r2SCAN meta-GGA predicts that Gd2Si2O7 (P21/c) has a hole effective mass m$_h$* at 21° from [100] of 2.9 m0, a hole mass 15° off [101] of 3.2 m0 and a m$_h$* (∥ b) of 3.9 m0. HSE06 hybrid DFT predicts that Ag$_2$Cl$_6$KMn (P1) has a calculated electronic band gap of 0.00 eV. r2SCAN+U+rVV10 predicts that CrF4 (P21/c) has an electron effective mass in a direction tilted 11 degrees from the a axis of 2.4 m0, an electron effective mass m$_e$* along the b direction of 16 m0 and an electron m* at 11° relative to the a–b plane normal of 21 m0. r2SCAN+U gives MgMn2SnO6 (R3) a B$_0$ of 170 GPa. r2SCAN meta-GGA gives the 193Ir Mössbauer spectrum of CrIrO$_6$Y (P$\bar{3}$1c) an isomer shift (IS) at the Ir site relative to Ir metal of 0.48 mm/s. r2SCAN+rVV10 predicts that Sr3RhSb2 (Pnma) has a DOS at the Fermi level of 0.40 per eV per atom. r2SCAN meta-GGA gives LiH$_2$AsO$_4$ (lithium dihydrogen arsenate) (Pna2$_1$) an energy spacing of the two uppermost valence bands of 0.00 eV. r2SCAN meta-GGA predicts that Ba$_2$NpO$_6$Pt (C2/m) has an electron effective mass m* of 2.00 m0. r2SCAN+rVV10 gives Y5AuTe4 (I4/m) an absorptive part ε$_2$ of the interband dielectric function averaged from 800 to 2500 nm of 25. HSE06 hybrid DFT predicts that ZnB4O7 (Cmcm, #63) has a calculated minimum vertical gap between the valence and conduction bands of 7.94 eV and a calculated band gap with SOC of 7.74 eV. r2SCAN meta-GGA gives NbRu$_6$Zr$_5$ (Immm) an optical absorption per unit volume of a small spherical particle in water between 400 and 700 nm of 9.5 μm²/μm³ and an optical absorption per unit volume of a small spherical particle in water between 700 and 1350 nm of 4.6 μm²/μm³. r2SCAN+U shifted to the HSE06 gap gives KMnF6 (P-1) a refractive index n for 589 nm light polarised at 25° to the c axis of 2.17, a RI at 589 nm (vibration direction 12° from b) of 2.86 and a RI at 589 nm (vibration direction 15° from a) of 3.06. r2SCAN meta-GGA gives CuMg$_4$Pd (I422) a first-neighbor distance r(Pd–Cu) of 2.69 angstrom and a first-neighbor distance r(Mg–Pd) of 2.72 angstrom. r2SCAN+rVV10 predicts that Br$_5$ClRb$_2$Th (I4mm) has an effective mass of electrons in the (001) plane of 19 m0 and an effective mass of electrons along the crystallographic c axis of 20 m0. r2SCAN+rVV10 gives CsErNb6Br18 (No. 163) a modulus of elasticity in shear of 17.0 GPa, a Young's modulus E of 41.8 GPa, a Poisson's ratio of 0.23, a crystal density of 5.18 g/cm^3, a bulk modulus (K) of 25.7 GPa and a Ranganathan–Ostoja-Starzewski anisotropy index of 0.30. r2SCAN meta-GGA gives CaVMnP2 (No. 119) a net magnetization of 0.39 Bohr magnetons per atom.